Computed values

cubic In3La [Pm-3m, cubic] was studied in WC (remark: without LO-TO splitting), where its highest-frequency Γ mode without LO–TO splitting equals 139 cm-1. hexagonal AlCr2TaC2 [P63/mmc, hexagonal] was studied in PET-OMat-S (machine-learned potential) (remark: without LO-TO splitting), where its highest-frequency Γ mode without LO–TO splitting equals 624 cm-1. Within MACE-MPA-0 (machine-learned potential), cubic Al2La6O [Fm-3m, cubic] (remark: without LO-TO splitting) is found to have a highest-frequency Γ mode without LO–TO splitting of 241 cm-1. hexagonal BiIn2Ag6Sb [P-6m2, hexagonal] was studied in MACE-MPA-0 (machine-learned potential) (remark: without LO-TO splitting), where its highest-frequency Γ mode without LO–TO splitting equals 139 cm-1. Within PET-OMat-S (machine-learned potential), cubic GaNiPtTi [F-43m, cubic] (remark: without LO-TO splitting) is found to have a highest-frequency Γ mode without LO–TO splitting of 213 cm-1. Within DFT-PBEsol, tetragonal Al5CoRu5Nb [I-4m2, tetragonal] (remark: without LO-TO splitting) is found to have a highest-frequency Γ mode without LO–TO splitting of 368 cm-1. monoclinic Pb2SnHg3As3Sb3 [Cm, monoclinic] was studied in DFT-PBEsol (remark: without LO-TO splitting), where its highest-frequency Γ mode without LO–TO splitting equals 206 cm-1. Within MACE-MPA-0 (machine-learned potential), rhombohedral LiSmO2 [R-3m, rhombohedral] (remark: without LO-TO splitting) is found to have a highest-frequency Γ mode without LO–TO splitting of 792 cm-1. tetragonal ordered Cd0.2Zn0.8S0.4Se0.6 [I-4m2, tetragonal] was studied in PBEsol+D3(BJ) (remark: without LO-TO splitting), where its highest-frequency Γ mode without LO–TO splitting equals 321 cm-1. tetragonal SnCa3O5 [I4/mcm, tetragonal] was studied in rigid-ion Morse (force field) (remark: without LO-TO splitting), where its highest-frequency Γ mode without LO–TO splitting equals 830 cm-1. high-temperature WLa2O6 was studied in DFT-PBEsol (remark: without LO-TO splitting), where its highest-frequency Γ mode without LO–TO splitting equals 876 cm-1. Within PET-OMAD-S (machine-learned potential), BaPtSi3 [I4mm] (-3% biaxial strain in the (001) plane) (remark: without LO-TO splitting) is found to have a highest-frequency Γ mode without LO–TO splitting of 350 cm-1. YGa3Al2N6 [C222] was studied in DFT-PBEsol (remark: without LO-TO splitting), where its highest-frequency Γ mode without LO–TO splitting equals 699 cm-1. Within HSE06+D3(BJ), monoclinic tetrafluorobenzene (C6H2F4) [P21/c, monoclinic] (at 2 gigapascals) (remark: without LO-TO splitting) is found to have a highest-frequency Γ mode without LO–TO splitting of 3287 cm-1. Within PET-OMat-S (machine-learned potential), orthorhombic Ir4AgNi2 [Imm2, orthorhombic] (remark: without LO-TO splitting) is found to have a highest-frequency Γ mode without LO–TO splitting of 230 cm-1. tetragonal Mo8Ta [I4/mmm, tetragonal] was studied in SevenNet-0 (machine-learned potential) (remark: without LO-TO splitting), where its highest-frequency Γ mode without LO–TO splitting equals 198 cm-1.